Computed values

gas-phase reaction Ti(NMe2)4 → Ti(NMe2)3 + NMe2 | a collision-limit estimate on PBE0-D3(BJ) (remark: not checked against measurements) | log10 of an upper bound on the high-pressure rate constant in s⁻¹ (200 °C) -15.1 | log10 of an upper bound on the high-pressure rate constant in s⁻¹ (300 °C) -9.0 | log10 of an upper bound on the high-pressure rate constant in s⁻¹ (400 °C) -4.7